Simulation summary

Crystal & Case & Functional & Remark & Shift in the O K-edge absorption threshold with respect to the same atom without the defect [eV] & O K-edge absorption centroid shift relative to the same atom without the defect [eV] \\
\hline
amorphous In-Ga-Zn oxide (In:Ga:Zn = 2:3:1) & O atom (neighbours Ga at 1.90 Å (which has 5 O), Ga at 2.01 Å (5 O), In at 2.17 Å (6 O), Ga at 2.19 Å (5 O); 2.4 Å from the defect) at an O vacancy (charge +2; the missing O was bonded to 1 In and 2 Ga; nearest metals In at 2.1 Å, Ga at 2.3 Å, Ga at 2.5 Å, Ga at 2.6 Å and Ga at 3.5 Å) & r2SCAN with a full core hole & such values missed their lab check; a learned potential made the glass & -0.35 & 0.13 \\
amorphous Ga-Zn oxide (Ga:Zn = 5:1) & O atom (neighbours Ga at 1.93 Å (which has 4 O), Ga at 1.95 Å (5 O), Ga at 1.95 Å (3 O), Zn at 2.37 Å (6 O); 2.67 Å from the defect) at an O vacancy (charge 0; the missing O was bonded to 3 Ga; nearest metals Ga at 1.5 Å, Ga at 1.6 Å, Ga at 2.8 Å, Ga at 3.1 Å and Ga at 3.7 Å) & LAK with a full core hole on r2SCAN geometries & such values missed their lab check; a learned potential made the glass & 0.17 & -0.09 \\
a-InZnO (In:Zn = 1:5) & O atom (neighbours Zn at 1.89 Å (which has 3 O), Zn at 1.94 Å (3 O), Zn at 1.99 Å (4 O), In at 2.23 Å (6 O); 3.45 Å from the defect) at an O vacancy (charge +2; the missing O was bonded to 4 Zn; nearest metals Zn at 2.1 Å, Zn at 2.5 Å, Zn at 2.6 Å, Zn at 2.7 Å and Zn at 3.7 Å) & LAK with a full core hole on r2SCAN geometries & such values missed their lab check; a learned potential made the glass; includes a lasting rearrangement of the glass & -0.18 & 0.14 \\
a-InGaO (In:Ga = 2:1) & O atom (neighbours Ga at 1.97 Å (which has 6 O), In at 2.06 Å (5 O), In at 2.22 Å (6 O), Ga at 2.30 Å (5 O); 2.05 Å from the defect) at an O vacancy (charge +2; the missing O was bonded to 2 In and 1 Ga; nearest metals In at 2.2 Å, In at 2.2 Å, Ga at 2.9 Å, In at 3.1 Å and Ga at 3.2 Å) & r2SCAN with half a core hole & such values missed their lab check; a learned potential made the glass & -0.91 & -0.61 \\
amorphous phase of In-Ga-Zn-O with 2:1:1 cation stoichiometry & O atom (of a hydroxyl; neighbours Zn at 2.06 Å (which has 4 O), In at 2.23 Å (5 O), In at 2.42 Å (6 O); H at 0.978 Å; 0.98 Å from the defect) at interstitial H (charge +1; as a hydroxyl; nearest metals Zn at 2.5 Å, In at 2.7 Å, In at 2.8 Å, In at 3.2 Å and In at 3.2 Å) & r2SCAN with a full core hole & such values missed their lab check; a learned potential made the glass & 1.90 & 0.98 \\
a-GaZnO (Ga:Zn = 1:1) & O atom (neighbours Ga at 1.93 Å (which has 4 O), Ga at 1.94 Å (4 O), Ga at 1.97 Å (4 O), Zn at 2.20 Å (4 O); 1.89 Å from the defect) at an O vacancy (charge +2; the missing O was bonded to 2 Ga and 1 Zn; nearest metals Ga at 1.7 Å, Ga at 2.0 Å, Zn at 2.3 Å, Ga at 2.6 Å and Ga at 2.7 Å) & r2SCAN with half a core hole & such values missed their lab check; a learned potential made the glass & 0.11 & -0.48 \\
low-density amorphous InGaZnO4 (5.24 g/cm³) & O atom (neighbours Ga at 1.85 Å (which has 4 O), Ga at 1.99 Å (5 O), In at 2.23 Å (6 O), In at 2.47 Å (5 O); 3.33 Å from the defect) at an O vacancy (charge +2; the missing O was bonded to 2 Ga and 1 Zn; nearest metals Zn at 2.3 Å, Ga at 2.5 Å, Ga at 2.7 Å, In at 3.3 Å and Ga at 3.8 Å) & r2SCAN with half a core hole & such values missed their lab check; a learned potential made the glass; includes a lasting rearrangement of the glass & -0.37 & 0.37 \\
amorphous In-Ga oxide (In:Ga = 1:5) & O atom (neighbours Ga at 1.85 Å (which has 5 O), Ga at 1.88 Å (5 O), Ga at 1.94 Å (4 O); 2.62 Å from the defect) at an O vacancy (charge 0; the missing O was bonded to 3 Ga; nearest metals Ga at 1.5 Å, Ga at 1.6 Å, Ga at 2.1 Å, Ga at 3.3 Å and Ga at 3.4 Å) & LAK with a full core hole on r2SCAN geometries & such values missed their lab check; a learned potential made the glass & -0.31 & 0.12 \\
amorphous In-Ga-Zn oxide (In:Ga:Zn = 1:4:1) & O atom (of a hydroxyl; neighbours Ga at 1.84 Å (which has 5 O), Zn at 1.93 Å (4 O); H at 0.993 Å; 0.99 Å from the defect) at interstitial H (charge +1; as a hydroxyl; nearest metals Zn at 2.5 Å, Ga at 2.5 Å, Ga at 2.6 Å, Zn at 2.6 Å and Ga at 2.7 Å) & LAK with a full core hole on r2SCAN geometries & such values missed their lab check; a learned potential made the glass & 1.89 & 1.47 \\